Calculated properties

rhombohedral AlFeMnMoV (R3m)
functional: DFT (LDA)
DOS within ~0.4 eV of E_F: 0.684 states/eV per atom

tetragonal Li₄SSe (P4/mmm), neutral Seᵢ defect, 48 atoms per supercell, pure elements as reference
functional: DFT (r2SCAN)
defect formation energy: 1.91 eV

hexagonal Sn₂RuLa₆(10-10) slab (P-62m), 14.5 Å thick film
functional: DFT-PBEsol
E_surf: 0.95 J m-2

Pt4AgTe8 (I-4m2)
functional: vdW-DF-C09
DOS within ~0.4 eV of E_F: 0.432 states/eV per atom

tetragonal TiHf₂Ge₂ (P4/mbm)
functional: DFT-PBEsol
C33: 223.6 GPa
C44: 120.7 GPa
maximum zone-centre phonon frequency ω_max of the modelled cell: 273.7 cm⁻¹
VRH Poisson's ratio: 0.233
isotropic aggregate V_P: 5.103 km/s
v_t (polycrystal): 3.009 km/s

orthorhombic NiSrGe₂ (Cmcm)
functional: DFT (r2SCAN)
ΔH_f: -0.56 eV/atom

LaAlGe (P63/mmc), In substituting for Al, 1 in 12
functional: hybrid DFT (HSE06)
remark: doubtful: it includes the strain energy of another functional's geometry
substitution energy: 0.45 eV

tetragonal CuAu₄Sr₂Si₃ (P-4m2), neutral V_Au defect (site 2 of 3), simulation box of 30 atoms
functional: DFT (r2SCAN)
average nearest-neighbor outward relaxation at the defect site: 0.057 Å
maximum atomic displacement in the host lattice: 0.193 Å

orthorhombic MoTiSi (Pnma), Mo-site vanadium, 1 out of 8
functional: DFT (r2SCAN)
substitution energy: -0.41 eV

pyrite-type copper disulfide, neutral Cu_S defect, simulation box of 24 atoms
functional: DFT (LDA)
remark: doubtful: the average over energy may be far from the value at the Fermi level itself, and can even change the other way
DOS within ~0.4 eV of E_F: 0.489 states/eV per atom

monoclinic W₄Zn₃MgO₁₆ (P2), N_O defect (site 8 of 8), 1 out of 32
functional: DFT (LDA)
net spin magnetic moment per cell: 1 μB
maximum atom-resolved spin moment: 0.699 μB

monoclinic Cu₄TiHf₂Si₄ (C2/m), neutral Cu_Si defect (next to 6 Cu, 2 Hf and 1 Ti), simulation box of 33 atoms
functional: hybrid DFT (HSE06)
DOS within ~0.4 eV of E_F: 0.313 states/eV per atom

tetragonal Al₃Ga₂N₅ (I-4m2), Sn_Al defect (site 1 of 2), 1 out of 15
functional: DFT-PBEsol
substitution energy: 4.89 eV

Ti2VO5 (C2/c), Pb substituting for Ti, 1 in 8
functional: hybrid DFT (HSE06)
computed largest E_g near the Fermi energy: 0.791 eV
computed HOMO-LUMO gap: 0.791 eV
net spin magnetic moment per cell: 10 μB
maximum atom-resolved spin moment: 2.082 μB

orthorhombic CuSr₂(010) slab (Pnma), 6.4 Å thick film
functional: MACE-MPA-0 (machine-learned potential)
E_surf: 0.42 J m-2

trigonal Ga₆Nb₁₂BC₅ (P-31m)
functional: DFT-PBEsol
remark: doubtful
formation energy referenced to the P63/mmc phases of Nb₂GaC and Nb₂GaB: -7.390 meV atom⁻¹

cubic AlRhFeHf(110) slab (F-43m), 10.8 Å thick film
functional: SevenNet-l3i5 (machine-learned potential)
E_surf: 1.82 J m-2

orthorhombic InIrSc₂O₈ (Cmmm), neutral In_Sc defect, 24 atoms per supercell, pure elements as reference
functional: hybrid DFT (HSE06)
remark: doubtful: it includes the strain energy of another functional's geometry
defect formation energy: 5.53 eV

rhombohedral ScMgSe₂ (R3m), Cl_Se defect (site 1 of 2), 1 out of 14
functional: r²SCAN+SOC
DOS within ~0.4 eV of E_F: 0.500 states/eV per atom

trigonal CuMgSi (P31m), neutral V_Mg defect, 27 atoms per supercell, pure elements as reference
functional: DFT (r2SCAN)
defect formation energy: 1.53 eV

orthorhombic Ni₄Fe₃(110) slab (Immm), 10.1 Å thick film
functional: DFT (LDA)
E_vac − E_F: 4.91 eV

orthorhombic Zn₅AuCa₆(100) slab (Cmmm), 7.7 Å thick film
functional: DFT-PBEsol
DOS within ~0.2 eV of E_F: 0.893 states/eV per atom

anti-NiAs-type niobium mononitride, Pb_Nb defect, 1 out of 18
functional: hybrid DFT (HSE06)
remark: doubtful: it includes the strain energy of another functional's geometry
substitution energy: 7.20 eV

monoclinic Zn₂Cd₃MgTe₅S (Cm)
functional: PET-OMat-S (machine-learned potential)
mean atomic volume: 31.8 A^3/atom